Calculated properties

MgGa2SiN4 in Pmn2_1 by DD-r2SCANH with spin-orbit coupling -> DD-r²SCANH Eg(min. direct) − Eg(fundamental) 0.08 eV
ScNi4In in F-43m by r2SCAN+rVV10 -> calculated VBM–CBM gap 0.00 eV
Sr2TmTaO6 in P2_1/c by HSE06 hybrid DFT (remark: 4f levels left out) -> calculated VBM–CBM gap 5.54 eV
Sr4SnN4 in P-1 by r2SCAN+U -> Γ_4ph/Γ_total of heat-carrying phonons at 300 K (r2SCAN+U, BTE) 6.5 %
La2N in R-3m by r2SCAN meta-GGA -> average volume per atom 26.6 Å^3/atom
Cu10In7 in C2/m, (0 1 0)-oriented surface by r2SCAN meta-GGA -> specific surface energy 1.10 J/m^2
HgGeN2 in Pna2_1 by HSE06 hybrid DFT -> calculated minimum direct band gap 1.20 eV
Ti2Ge3Si in C222_1 by linear response in r2SCAN -> EPC constant λ (r2SCAN, SOC-corrected where applicable) 0.30
Al2SeS in P3m1 by r2SCAN meta-GGA -> calculated Kane parameter Ep for the transition across the lowest direct bandgap 1.04 eV
Ba2ScSbO6 in Fm-3m by r2SCAN meta-GGA -> compression modulus 154 GPa
MgCd2Se2S in Cmc2_1 by HSE06 hybrid DFT -> average volume per atom 26.8 Å^3/atom
Sr5Al5Sn in P-6m2 by the Boltzmann equation for a metal (on r2SCAN's electron-phonon coupling, with PBEsol's spin-orbit correction) -> electronic mean free path ℓ at T = 300 K from r²SCAN, with any spin–orbit coupling correction included 6.3 nm, phonon-limited electrical resistivity at 300 K (r2SCAN, including any spin-orbit correction) 61.49 uOhm cm, ρ(300 K) for 8 nm × 8 nm wire (r2SCAN, SOC-corrected where applicable) 90.1 uOhm cm, Drude relaxation time at 300 K 12.7 fs, r2SCAN electrical resistivity anisotropy ratio (max/min, including any SOC correction) 1.08, r2SCAN electron-phonon resistivity at 300 K in the lowest-resistivity direction, including any SOC correction 60.02 uOhm cm